First-principles data

| crystal | space group | system | functional | ε⊥ (normal to the (0001) plane) [%] |
|---|---|---|---|---|
| rhombohedral Al2 B3 N5 | R3m, rhombohedral | ε_biax = -1.5% in the (0001) plane | r2SCAN | 0.353 |
| 2H-NbS2 | P63/mmc | -1.2% biaxial strain in the (0001) plane | r2SCAN+D3(BJ) | 0.421 |
| rhombohedral Cd5 S2 Se3 | R3m, rhombohedral | ε_biax = +0.5% in the (0001) plane | HSE06 | -0.415 |
| Na2TaBiO6 | R3 | +0.8% biaxial strain in the (0001) plane | r2SCAN | -0.754 |